First-principles data

[r2SCAN+SOC] Ta2Nb (space group I4/mmm), (100) surface, 11.5 Å film (remark: doubtful: it includes the strain energy of another functional's geometry): surface energy σ = 2.67 J/m^2
[PET-OMAD-S (machine-learned potential)] Ti2Ag (space group I4/mmm), (101) surface, 5.6 Å film: surface energy σ = 2.04 J/m^2
[WC] Ti2Pt3Zn (space group C2/m), (100) surface, 8.2 Å film (remark: doubtful: it includes the strain energy of another functional's geometry): surface energy σ = 2.03 J/m^2
[HSE] ZnPd5Pt4(110) (space group Pmmm, no. 47), film thickness 9.0 Å (remark: doubtful: it includes the strain energy of another functional's geometry): surface energy σ = 1.42 J/m^2
[GGA-PBEsol] NiPdLa4(101) (space group P4/mcc, no. 124), film thickness 4.7 Å: surface energy σ = 0.85 J/m^2
[optB88-vdW] PtIr2(100) (space group I4/mmm, no. 139), film thickness 8.2 Å (remark: doubtful: it includes the strain energy of another functional's geometry): surface energy σ = 2.75 J/m^2
[HSE03] Nb2Hf2CN2(100) (space group Imm2, no. 44), film thickness 4.4 Å (remark: doubtful: it includes the strain energy of another functional's geometry): surface energy σ = 1.74 J/m^2
[r2SCAN+SOC] ZrMgSb(001) (space group I4/mmm, no. 139), film thickness 7.4 Å (remark: doubtful: it includes the strain energy of another functional's geometry): surface energy σ = 0.58 J/m^2
[GGA-PBEsol] CoSrO6At(11-20) (space group P312, no. 149), film thickness 5.2 Å: surface energy σ = 0.65 J/m^2
[r2SCAN+D4] ordered In0.4Ga0.6As0.2Sb0.8(010) (space group Imm2, no. 44), film thickness 4.4 Å (remark: doubtful: it includes the strain energy of another functional's geometry): surface energy σ = 0.52 J/m^2
[EAM (force field)] MoWTa3(010) (space group C2/m, no. 12), film thickness 6.8 Å: surface energy σ = 2.14 J/m^2
[MACE-MPA-0 (machine-learned potential)] Si2C(110) (space group I41/amd, no. 141), film thickness 5.7 Å: surface energy σ = 2.02 J/m^2
[r²SCAN] Hg(10-10) (space group P63/mmc, no. 194), film thickness 11.0 Å (remark: doubtful: it includes the strain energy of another functional's geometry): surface energy σ = 0.11 J/m^2
[GGA-PBEsol] AlCa2Si(010) (space group Amm2, no. 38), film thickness 15.5 Å: surface energy σ = 0.98 J/m^2
[HSE] Sr2BaO3(100) (space group Immm, no. 71), film thickness 7.4 Å: surface energy σ = 0.95 J/m^2
[r2SCAN+D3(BJ)-ATM] Ag2SiAs2 (space group I-42d), (110) surface, 7.2 Å film (remark: doubtful: it includes the strain energy of another functional's geometry): surface energy σ = 0.70 J/m^2